At the HSE06 on r2SCAN geometries level, interstitial Na at the C core of the 90° Shockley partial in carborundum (space group F-43m) (Burgers vector 1/6⟨112⟩, line along ⟨110⟩, glide plane (111), core structure: glide set, with the double-period reconstruction, one defect per 12.3 Å of line) (remark: the same calculation in r2SCAN missed its lab check in Si) shows a defect–dislocation binding energy at EF = EV + 0.55 eV, positive for attraction of 3.31 eV and a defect–dislocation binding energy at EF = EV + 2.23 eV, positive for attraction of 3.32 eV.